First-principles data

Crystal & Space group & Functional & Result \\
\hline
BiNb$_{2}$O$_{6}$ & C2/m, #12 & r²SCAN & field gradient Vzz (Bi) 18.7 ×10²¹ V/m²; field gradient's asymmetry (Bi) 0.42; quadrupole coupling size (Bi) 190 MHz; highest NQR line (Bi) 31.3 MHz; field gradient Vzz (Nb) 4.76 ×10²¹ V/m²; field gradient's asymmetry (Nb) 0.12 \\
La$_{4}$AsP$_{2}$Te & P2/m, #10 & r2SCAN+rVV10 & field gradient Vzz (As) 1.08 ×10²¹ V/m²; field gradient's asymmetry (As) 0.26; quadrupole coupling size (As) 8.11 MHz; highest NQR line (As) 4.10 MHz; field gradient Vzz (Te) -1.45 ×10²¹ V/m²; field gradient's asymmetry (Te) 0.03 \\
K3Ce3PaS8 & R-3m & r2SCAN+rVV10 & field gradient Vzz (K) -1.33 ×10²¹ V/m²; field gradient's asymmetry (K) 0.06; quadrupole coupling size (K) 1.94 MHz; highest NQR line (K) 0.969 MHz \\
AgCoInF$_{6}$ & P$\bar{3}$1c, #163 & r2SCAN+U & field gradient Vzz (Ag) 0.135 ×10²¹ V/m²; field gradient's asymmetry (Ag) 0.00; field gradient Vzz (Co) 9.57 ×10²¹ V/m²; field gradient's asymmetry (Co) 0.00; quadrupole coupling size (Co) 97.2 MHz; highest NQR line (Co) 20.8 MHz \\
ordered SrNi$_{2}$Sb$_{0.5}$As$_{1.5}$ & P$\bar{4}$m2, #115 & r²SCAN & field gradient Vzz (Sr) 1.50 ×10²¹ V/m²; field gradient's asymmetry (Sr) 0.50; quadrupole coupling size (Sr) 11.0 MHz; highest NQR line (Sr) 1.80 MHz; field gradient Vzz (Sb) -23.8 ×10²¹ V/m²; field gradient's asymmetry (Sb) 0.00 \\
C$_{5}$H$_{18}$B$_{9}$N & P$\bar{1}$, #2 & r2SCAN+rVV10 & field gradient Vzz (N) -2.90 ×10²¹ V/m²; field gradient's asymmetry (N) 0.35; quadrupole coupling size (N) 1.43 MHz; highest NQR line (N) 1.20 MHz \\
SrYbAl$_{3}$O$_{7}$ & Cmm2, #35 & r²SCAN & field gradient Vzz (Sr) -7.87 ×10²¹ V/m²; field gradient's asymmetry (Sr) 0.68; quadrupole coupling size (Sr) 58.0 MHz; highest NQR line (Sr) 9.30 MHz \\
Cl$_6$In$_2$LaNa & R3 & r2SCAN+rVV10 & field gradient Vzz (Na) 0.31 ×10²¹ V/m²; field gradient's asymmetry (Na) 0.00; quadrupole coupling size (Na) 0.784 MHz; highest NQR line (Na) 0.392 MHz; field gradient Vzz (La) 4.56 ×10²¹ V/m²; field gradient's asymmetry (La) 0.00 \\
Ba$_{3}$Sc$_{2}$(PO$_{4}$)$_{4}$ & P2$_{1}$/c, #14 & r²SCAN & field gradient Vzz (Sc) 0.89 ×10²¹ V/m²; field gradient's asymmetry (Sc) 0.87; quadrupole coupling size (Sc) 4.75 MHz; highest NQR line (Sc) 0.935 MHz \\
Ba$_{2}$EuCu$_{3}$O$_{7}$ & Pmmm, #47 & r²SCAN & field gradient Vzz (Ba) -10.2 ×10²¹ V/m²; field gradient's asymmetry (Ba) 0.93; quadrupole coupling size (Ba) 58.2 MHz; highest NQR line (Ba) 33.0 MHz \\
LaYGe2 & Pmc21 & r²SCAN & field gradient Vzz (La) -4.95 ×10²¹ V/m²; field gradient's asymmetry (La) 0.90; quadrupole coupling size (La) 24.6 MHz; highest NQR line (La) 4.82 MHz; field gradient Vzz (Y) 1.70 ×10²¹ V/m²; field gradient's asymmetry (Y) 0.30 \\
CaNiO$_{3}$ & P6$_{3}$/mmc, #194 & r2SCAN+U & field gradient Vzz (Ca) 3.74 ×10²¹ V/m²; field gradient's asymmetry (Ca) 0.00; quadrupole coupling size (Ca) 3.69 MHz; highest NQR line (Ca) 0.790 MHz; field gradient Vzz (Ni) 1.59 ×10²¹ V/m²; field gradient's asymmetry (Ni) 0.00 \\